{"compound": "gamma-MoNi3", "method": "WC", "DOS near EF (about ±0.2 eV) [states/eV per atom]": 0.785}
{"compound": "Ti2Ta2CoAl7", "space_group": "Imm2", "method": "r2SCAN", "ΔHf [eV/atom]": -0.4}
{"compound": "Sc2In2C", "space_group": "R-3m", "method": "PET-OMAD-S (machine-learned potential)", "remark": "doubtful: the cell is unstable against strain in DFT", "c11 [GPa]": 133.9, "c12 [GPa]": 51.02, "c13 [GPa]": 25.73, "c33 [GPa]": 188.0, "c44 [GPa]": -146.9}
{"compound": "CS2", "space_group": "P4_2/mnm, tetragonal", "method": "rev-vdW-DF2", "remark": "doubtful", "direction-averaged hole mass mh (harmonic mean) [m_0]": 1.186}
{"compound": "Al6NP4As", "space_group": "P3m1", "system": "at 4 GPa", "method": "HSE06", "computed Eg [eV]": 1.1}
{"compound": "Pd2PtZn2O8", "space_group": "C2/m", "method": "PBEsol", "median of the optical transition energies [eV]": 3.600}
{"compound": "Y4PtGa3", "space_group": "Imm2", "system": "at 1.5 GPa", "method": "mBEEF", "DOS near EF (about ±0.2 eV) [states/eV per atom]": 0.644}
{"compound": "HfSnPt3Se10", "space_group": "P3m1, trigonal", "method": "HSE06", "remark": "doubtful: it includes the strain energy of another functional's geometry", "ΔHf [eV/atom]": -0.7}